Calculated properties

r²SCAN predicts that a Zn atom (bonded to 4 O; 2.90 Å from the defect) at an O vacancy holding one H (charge +1; as H on metal; the missing O was bonded to 4 Zn; nearest metals Zn at 2.0 Å, Zn at 2.0 Å, Zn at 2.9 Å, Zn at 2.9 Å and Zn at 3.3 Å) in amorphous In-Ga-Zn oxide (In:Ga:Zn = 1:3:6) (remark: not checked against measurements; a learned potential made the glass; without the cell's charged background, about 0.2 eV higher per unit of positive charge; with the core hole its sign may differ) has a Zn 1s binding energy shift in the initial-state approximation, relative to the Zn mean in the pristine film of 0.76 eV and an initial-state chemical shift of the Zn 1s XPS binding energy from the same atom's defect-free value of 0.44 eV.
r²SCAN gives a Zn atom (bonded to 5 O; 2.42 Å from the defect) at an O vacancy holding one H (charge -1; as H on metal; the missing O was bonded to 1 Ga and 3 Zn; nearest metals Zn at 1.7 Å, Ga at 1.9 Å, Zn at 1.9 Å, Zn at 2.0 Å and Zn at 3.5 Å) in amorphous Ga-Zn oxide (Ga:Zn = 1:2) (remark: not checked against measurements; a learned potential made the glass; it may ionize in a larger cell; metals trap two of the electrons, and in HSE06 such forms are almost never as stable as charge +1; without the cell's charged background, about 0.2 eV higher per unit of positive charge; with the core hole its sign may differ) a Zn 1s binding energy shift in the initial-state approximation, relative to the Zn mean in the pristine film of -0.16 eV and an initial-state chemical shift of the Zn 1s XPS binding energy from the same atom's defect-free value of -0.19 eV.
r²SCAN gives a Zn atom (neighbours O at 1.90, 1.98, 1.99 and 2.04 Å; nearest metal Zn at 2.82 Å; 2.39 Å from the defect) at an O vacancy (charge +2; the missing O was bonded to 2 In and 1 Zn; nearest metals Zn at 2.4 Å, Zn at 2.6 Å, In at 2.7 Å, In at 3.0 Å and In at 3.1 Å) in amorphous In-Ga-Zn oxide (In:Ga:Zn = 2:1:3) (remark: not checked against measurements; a learned potential made the glass; without the cell's charged background, about 0.2 eV higher per unit of positive charge; with the core hole its sign may differ) a Zn 1s binding energy shift in the initial-state approximation, relative to the Zn mean in the pristine film of 0.84 eV and an initial-state chemical shift of the Zn 1s XPS binding energy from the same atom's defect-free value of 0.44 eV.
r²SCAN predicts that a Zn atom (neighbours O at 1.93, 1.97 and 2.05 Å; H at 1.63 Å; nearest metal Ga at 2.71 Å; 1.63 Å from the defect) at interstitial H (charge -1; as H on metal; nearest metals Zn at 1.6 Å, Ga at 1.9 Å, Ga at 2.9 Å, Ga at 2.9 Å and Ga at 3.0 Å) in amorphous oxide of Ga and Zn in the atomic ratio 2:1 (remark: not checked against measurements; a learned potential made the glass; usually not the lowest form at this charge; without the cell's charged background, about 0.2 eV higher per unit of positive charge; with the core hole its sign may differ) has a Zn 1s binding energy shift in the initial-state approximation, relative to the Zn mean in the pristine film of 0.00 eV and an initial-state chemical shift of the Zn 1s XPS binding energy from the same atom's defect-free value of -0.77 eV.
r²SCAN predicts that a Zn atom (bonded to 4 O; 3.05 Å from the defect) at interstitial H (charge +1; as a hydroxyl; nearest metals Zn at 2.4 Å, Zn at 2.4 Å, Zn at 2.6 Å, Zn at 2.6 Å and In at 2.6 Å) in amorphous oxide of In and Zn in the atomic ratio 1:3 (remark: not checked against measurements; a learned potential made the glass; without the cell's charged background, about 0.2 eV higher per unit of positive charge; with the core hole its sign may differ) has a Zn 1s binding energy shift in the initial-state approximation, relative to the Zn mean in the pristine film of 0.14 eV and an initial-state chemical shift of the Zn 1s XPS binding energy from the same atom's defect-free value of 0.04 eV.
r²SCAN predicts that a Zn atom (bonded to 4 O; 3.90 Å from the defect) at interstitial H (charge +1; as a hydroxyl; nearest metals Zn at 2.3 Å, Zn at 2.5 Å, Zn at 2.5 Å, Zn at 2.6 Å and Zn at 2.7 Å) in amorphous Ga-Zn oxide (Ga:Zn = 1:5) (remark: not checked against measurements; a learned potential made the glass; without the cell's charged background, about 0.2 eV higher per unit of positive charge; with the core hole its sign may differ) has a Zn 1s binding energy shift in the initial-state approximation, relative to the Zn mean in the pristine film of -0.08 eV and an initial-state chemical shift of the Zn 1s XPS binding energy from the same atom's defect-free value of 0.07 eV.
r²SCAN gives a Zn atom (bonded to 4 O; 3.67 Å from the defect) at an O vacancy holding one H (charge -1; as H on metal; the missing O was bonded to 2 In and 2 Zn; nearest metals Zn at 1.8 Å, Zn at 2.0 Å, In at 2.3 Å, In at 2.7 Å and Zn at 3.4 Å) in amorphous oxide of In and Zn in the atomic ratio 1:5 (remark: not checked against measurements; a learned potential made the glass; it may ionize in a larger cell; metals trap two of the electrons, and in HSE06 such forms are almost never as stable as charge +1; without the cell's charged background, about 0.2 eV higher per unit of positive charge; with the core hole its sign may differ) a Zn 1s binding energy shift in the initial-state approximation, relative to the Zn mean in the pristine film of 0.07 eV and an initial-state chemical shift of the Zn 1s XPS binding energy from the same atom's defect-free value of -0.11 eV.
r²SCAN gives a Zn atom (bonded to 4 O; 3.71 Å from the defect) at an O vacancy holding one H (charge -1; as H on metal; the missing O was bonded to 1 In, 1 Ga and 1 Zn; nearest metals Ga at 1.5 Å, Zn at 1.9 Å, In at 2.0 Å, Zn at 3.4 Å and Zn at 3.7 Å) in amorphous multicomponent oxide with In, Ga and Zn cations in a mole ratio of 2:1:2 (remark: not checked against measurements; a learned potential made the glass; it may ionize in a larger cell; metals trap two of the electrons, and in HSE06 such forms are almost never as stable as charge +1; without the cell's charged background, about 0.2 eV higher per unit of positive charge; with the core hole its sign may differ) a Zn 1s binding energy shift in the initial-state approximation, relative to the Zn mean in the pristine film of 0.01 eV and an initial-state chemical shift of the Zn 1s XPS binding energy from the same atom's defect-free value of 0.17 eV.
r²SCAN gives a Zn atom (bonded to 4 O; 3.76 Å from the defect) at interstitial H (charge -1; as a hydroxyl; nearest metals Zn at 2.3 Å, Zn at 2.5 Å, Zn at 2.5 Å, Zn at 2.6 Å and Ga at 2.9 Å) in amorphous multicomponent oxide with In, Ga and Zn cations in a mole ratio of 1:1:4 (remark: not checked against measurements; a learned potential made the glass; it may ionize in a larger cell; metals trap two of the electrons, and in HSE06 such forms are almost never as stable as charge +1; includes a lasting rearrangement of the glass; without the cell's charged background, about 0.2 eV higher per unit of positive charge; with the core hole its sign may differ) a Zn 1s binding energy shift in the initial-state approximation, relative to the Zn mean in the pristine film of -0.14 eV and an initial-state chemical shift of the Zn 1s XPS binding energy from the same atom's defect-free value of -0.12 eV.
r²SCAN predicts that a Zn atom (bonded to 4 O; 3.70 Å from the defect) at an O vacancy holding one H (charge -1; as H on metal; the missing O was bonded to 1 Ga and 2 Zn; nearest metals Ga at 1.7 Å, Zn at 2.0 Å, Zn at 2.3 Å, Zn at 2.8 Å and Ga at 3.6 Å) in amorphous Ga-Zn oxide (Ga:Zn = 1:1) (remark: not checked against measurements; a learned potential made the glass; it may ionize in a larger cell; metals trap two of the electrons; without the cell's charged background, about 0.2 eV higher per unit of positive charge; with the core hole its sign may differ) has a Zn 1s binding energy shift in the initial-state approximation, relative to the Zn mean in the pristine film of -0.13 eV and an initial-state chemical shift of the Zn 1s XPS binding energy from the same atom's defect-free value of 0.06 eV.
r²SCAN gives a Zn atom (bonded to 4 O; 3.51 Å from the defect) at an O vacancy with one H 3.6 Å away (charge -1; as H on metal; the missing O was bonded to 2 In and 1 Zn; the metals nearest to the vacant site are Zn at 1.4 Å, Ga at 1.5 Å, In at 2.4 Å, Zn at 2.9 Å and Zn at 3.5 Å) in amorphous InGaZnO4 (cooled at 3 K/ps) (remark: not checked against measurements; a learned potential made the glass; metals trap two of the electrons, and in HSE06 such forms are almost never as stable as charge +1; without the cell's charged background, about 0.2 eV higher per unit of positive charge; with the core hole its sign may differ) a Zn 1s binding energy shift in the initial-state approximation, relative to the Zn mean in the pristine film of 0.01 eV and an initial-state chemical shift of the Zn 1s XPS binding energy from the same atom's defect-free value of -0.54 eV.
r²SCAN predicts that a Zn atom (bonded to 4 O; 3.74 Å from the defect) at an O vacancy with one H 2.7 Å away (charge -1; as H on metal; the missing O was bonded to 1 In, 1 Ga and 1 Zn; the metals nearest to the vacant site are Ga at 1.6 Å, Zn at 1.7 Å, In at 2.3 Å, Zn at 3.2 Å and Zn at 3.7 Å) in amorphous multicomponent oxide with In, Ga and Zn cations in a mole ratio of 5:1:6 (remark: not checked against measurements; a learned potential made the glass; it may ionize in a larger cell; metals trap two of the electrons, and in HSE06 such forms are almost never as stable as charge +1; without the cell's charged background, about 0.2 eV higher per unit of positive charge; with the core hole its sign may differ) has a Zn 1s binding energy shift in the initial-state approximation, relative to the Zn mean in the pristine film of -0.04 eV and an initial-state chemical shift of the Zn 1s XPS binding energy from the same atom's defect-free value of 0.04 eV.